Computed values

crystal & symmetry & system & method & electron work function [eV] & measured \\
\hline
Y₂Cu₂Ga (010) & #15 & 5.4 Å thick film & GGA-PBEsol & 3.30 & - \\
Ag₂CuSnSe₄ (100) & #121 & 11.4 Å thick film & r²SCAN+D3(BJ) & 5.10 & - \\
Mg₂LaAs₂ (11-20) & #164 & 10.9 Å thick film & r²SCAN & 2.91 & - \\
AlB2-type vanadium diboride (10-11) & - & 3.9 Å thick film & r²SCAN & 4.84 & VB2 (P6/mmm): work function = 3.88 eV \\
Co2PdNi & P-6m2 & (11-20) surface, 3.8 Å film & HSE & 4.32 & - \\
Sc₆SiSe₅ & - & (010)-oriented film, parent-cubic {110} orientation, thickness of about 12 Å, with replacement of the outermost scandium by yttrium & HSE & 2.56 & - \\
La5Ir2Zn5 & C2/m & (100) surface, 17.2 Å film & BLYP & 1.52 & - \\
Y₃Au₂Ag₃ (10-10) & #189 & 12.8 Å thick film & GGA-PBEsol & 3.55 & - \\